DFT results

| Compound | Space group | Method | Result | measured |
|---|---|---|---|---|
| cubic La2O3 | Ia-3, No. 206 | r²SCAN | bulk over shear modulus 2.79; longitudinal sound speed 5.46 km/s; transverse sound speed 2.69 km/s; mean sound speed 3.02 km/s; Debye temperature 341 K; minimum lattice thermal conductivity 0.87 W/(m K) | La2O3 (P-3m1): Debye temperature = 433 K |
| Nb6C3N | R3, No. 146 | r²SCAN | nearest neighbours (Nb–N) 2.15 Å; nearest neighbours (Nb–C) 2.16 Å | - |
| V2O3F2 | P-1, No. 2 | r2SCAN+U | mean electron effective mass 3.20 m_e | - |
| Ni6AlSi | P4/mmm, No. 123 | r²SCAN | width of hyperbolic range 0.00 eV; mean interband ε2 from 800 to 2500 nm 58 | - |
| VHTe2 | R3m | r2SCAN+rVV10 | electron density of states mass 2.6 m_e; effective density of conduction states at 300 K 1e+20 per cm³; distance to the next conduction band 0.55 eV; hole mass 0.76 m_e; hole density of states mass 2.7 m_e; effective density of valence states at 300 K 1.1e+20 per cm³ | - |
| K3AgSn3Se8 | P4/nbm | r2SCAN+rVV10 | formation energy -0.8 eV/atom | - |
| Y6Pt5Au | Cmmm, No. 65 | r²SCAN | states at Fermi level with spin-orbit coupling 0.55 per eV per atom | - |
| Mg2Rh4SnGe | P4/mmm, No. 123 | r²SCAN | mean Bader basin volume (Mg) 4.9 Å³; mean Bader basin volume (Rh) 19.3 Å³; mean Bader basin volume (Sn) 16.3 Å³; mean Bader basin volume (Ge) 14.1 Å³ | - |
| La3AuGe2 | Pnma, No. 62 | r²SCAN | volume 28 Å³/atom | - |
| C14H20N2O2 | P21/c, No. 14 | r2SCAN+rVV10 | mean Bader charge (C) 0.28 e; mean Bader charge (H) 0.03 e; mean Bader charge (O) -1.12 e; mean Bader charge (N) -1.16 e | - |
| ZnAl2(SeO3)4 | Pc, No. 7 | HSE | theoretical band gap 5.4 eV | - |
| Cr4OF11 | C2 | r2SCAN+U | electron density of states mass 9.6 m_e; effective density of conduction states at 300 K 7.4e+20 per cm³; distance to the next conduction band of its spin 1.34 eV; distance to the conduction bottom of the other spin 2.28 eV; hole density of states mass 20 m_e; effective density of valence states at 300 K 2.2e+21 per cm³ | - |